DFT results

Compound  Space group  Functional  Result
K4Cu3CdF12  Im-3m  DFT-r2SCAN  nearest neighbours (Cu–F) 1.93 Å; nearest neighbours (Cd–F) 2.18 Å; nearest neighbours (K–F) 2.90 Å
Mg3Rh2In  Cmmm  DFT-r2SCAN  nearest neighbours (Rh–In) 2.70 Å; nearest neighbours (Mg–Rh) 2.73 Å; nearest neighbours (Mg–In) 2.79 Å
CsBaHgBr5  C2/c  r2SCAN+rVV10  nearest neighbours (Hg–Br) 2.63 Å; nearest neighbours (Ba–Br) 3.06 Å; nearest neighbours (Cs–Br) 3.45 Å
RaHCl3  P2_1/c  r2SCAN+rVV10  nearest neighbours (H–Cl) 1.39 Å; nearest neighbours (Ra–Cl) 3.10 Å
Cs3Tl(SeO4)2  P-3m1  DFT-r2SCAN  nearest neighbours (Se–O) 1.63 Å; nearest neighbours (Tl–O) 2.77 Å; nearest neighbours (Cs–O) 2.91 Å
CrSb(SeO3)4  P2_1/c  r2SCAN+U  nearest neighbours (Se–O) 1.66 Å; nearest neighbours (Sb–O) 1.96 Å; nearest neighbours (Cr–O) 1.97 Å
Ti5Pd4In  Pmmm  DFT-r2SCAN  nearest neighbours (Ti–Ti) 2.76 Å; nearest neighbours (Ti–Pd) 2.77 Å; nearest neighbours (In–In) 2.88 Å
Zr4GaGe  P4/mcc  DFT-r2SCAN  nearest neighbours (Ga–Ga) 2.71 Å; nearest neighbours (Ge–Ge) 2.71 Å; nearest neighbours (Zr–Ge) 2.87 Å
CsNiPu2S4  Cmcm  DFT-r2SCAN  nearest neighbours (Ni–S) 2.29 Å; nearest neighbours (Pu–S) 2.73 Å; nearest neighbours (Cs–S) 3.43 Å
Ba3Rh7In2  R-3m  DFT-r2SCAN  nearest neighbours (Rh–Rh) 2.68 Å; nearest neighbours (Rh–In) 2.70 Å; nearest neighbours (Ba–Rh) 3.20 Å; nearest neighbours (Ba–In) 3.33 Å
Nb6MoRh  Pm-3  DFT-r2SCAN  nearest neighbours (Nb–Nb) 2.59 Å; nearest neighbours (Nb–Mo) 2.89 Å; nearest neighbours (Nb–Rh) 2.90 Å
IrPdZn4  C2/m  DFT-r2SCAN  nearest neighbours (Ir–Zn) 2.63 Å; nearest neighbours (Pd–Zn) 2.67 Å